Computed values

MgAl2O4 spinel [Fd-3m] | HSE06 hybrid DFT | computed band gap 7.18 eV
RhSi (110)/cubic ZnS (110) | r2SCAN+rVV10 | shortest distance across 2.11 Å | interface dipole 0.249 eV